Simulation summary

Compound	Space group	Case	Method	Remark	Phonon frequency (below which 50% of the heat is carried) [THz]	Phonon mean free path (below which 50% of the heat is carried) [nm]
4H-SiC	#186	Li-on-C substitution, 4H polytype, quasi-cubic (k) C site, charge -1, Li relaxed off the site, like an interstitial beside a vacancy, no free-carrier scattering, 1e20 defects/cm³, 300 K, relaxation-time approximation	r2SCAN + T-matrix and Boltzmann transport	this method missed its lab check on dopants that give free carriers; the defect's scattering is probably a little low	2.6	1600
cubic diamond (C)	-	substitutional B dopant, charge -1, no free-carrier scattering, 1e20 defects/cm³, 300 K, relaxation-time approximation	PBEsol (partly with r2SCAN force constants) + T-matrix and Boltzmann transport	the same calculation in r2SCAN missed its lab check on dopants that give free carriers	12	540
c-In2O3	-	Co-on-In substitution, S6-symmetric In site, neutral, 1e20 defects/cm³, 300 K, relaxation-time approximation	PBEsol (partly with r2SCAN force constants) + T-matrix and Boltzmann transport	the same calculation in r2SCAN missed its lab check	1.5	120